NaSnN (space group No. 186) | r2SCAN+rVV10 | computed band gap 1.51 eV
InB4N5 (space group Imm2), at 3 GPa | SCAN+rVV10 | computed band gap 2.23 eV